amorphous SiO2 bearing 4.1 OH groups per square nanometer, Cl atom (bonded to Ta; Cl-Ta 2.33 Å; one of 4 alike) of intact adsorbed TaCl5, areal coverage of 0.69 per square nanometer by HSE06 ΔSCF on r²SCAN+rVV10 geometries (remark: its lab check passed, but had no case like this; one small patch, and a learned potential made the glass; the surface is metastable, as it has a lower form) → core-level Cl 2p3/2 binding energy (from the vacuum level of the adsorbate-free surface, calibrated to one measured line) 204.55 eV
bare, unpassivated amorphous Al2O3, Cl atom (bonded to Al of the surface) of reacted HfCl4 (split into Cl3Hf (on Al and O) and Cl (on Al)), areal coverage of 0.90 per square nanometer by PBEsol ΔSCF on r²SCAN+rVV10 geometries (remark: its lab check passed, but had no case like this; one small patch, and a learned potential made the glass; other products may be lower) → core-level Cl 2p3/2 binding energy (from the vacuum level of the adsorbate-free surface, calibrated to one measured line) 204.27 eV
2×1-reconstructed Si(100) slab with both atoms of every dimer singly Cl-terminated, surface Cl atom (bonded to Si; level with the adsorbate-free surface's top heavy atom; one of 2 alike) beside reacted GaEt3 (split into C4H10ClGa (with Cl from the slab, with no bond to the surface) and C2H5 (on Si)), areal coverage of 0.85 per square nanometer by PBEsol ΔSCF on r²SCAN+rVV10 geometries (remark: its lab check passed, but had no case like this; other products may be lower) → core-level Cl 2p3/2 binding energy (from the vacuum level of the adsorbate-free surface, calibrated to one measured line) 204.47 eV
O-precovered Ru(0001) (0.25 ML, hcp sites, 2×2), Cl atom (bonded to B) of intact adsorbed BCl3, areal coverage of 0.99 per square nanometer by r²SCAN ΔSCF on r²SCAN+rVV10 geometries (remark: its lab check passed, but had no case like this; at best metastable, as a reacted form is lower) → core-level Cl 2p3/2 binding energy (from the Fermi level, calibrated to one measured line) 198.70 eV